First-principles data

A (100)-cut slab of ScTe4 (~13 Å thick, outermost Te replaced by Se) was studied in r2SCAN, where its calculated band gap equals 0.31 eV.

Within HSE06, MnTi2Se4S2 [C2/m] is found to have a calculated band gap of 0.00 eV.